[r2SCAN+rVV10] Hf0.5Zr0.5O2, tetragonal, S.G. P42/nmc, 37.5% of cation sites occupied by Ce, unstressed, disorder represented by a single Ce12Hf10Zr10O64 quasirandom cell (remark: the tetragonal cell is distorted, and is tetragonal only on average): calculated density = 7.822 g/cm³, effective polar vibrational mode frequency = 217 cm⁻¹